Simulation summary

Q: What does r2SCAN+D3(BJ) give for trigonal ZrP$_2$O$_6$H$_2$ (P$\bar{3}$m1) (+1.6% biaxial strain in the (0001) plane, other dimensions held)?
A: The electron effective mass is 1.00 m_e.

Q: What does r2SCAN+D3(BJ) give for C18H4Cl4As4S4 (P-1) (remark: doubtful: the cells may differ in a second way, such as a distortion that only some of them made, so their differences needn't come from the stated change)?
A: The electron effective mass is 2.80 m_e.

Task: estimate the DFT-r2SCAN result for tetragonal HgZnCuBSe$_4$ (I$\bar{4}$).
Answer: electron effective mass 0.09 m_e

Q: What does DFT-HSE06 give for PbCd3S4 (Pm) (+2.25% biaxial strain in the (001) plane, other dimensions held)?
A: The electron effective mass is 0.29 m_e.